Calculated properties

Compound	Symmetry	Case	Theory	Ionization potential [eV]
Bi2Te2O7	C2/m	(11-1) surface plane	r2SCAN	5.54
Mg2NbN3	Cmc21	(100) surface plane	r2SCAN	4.87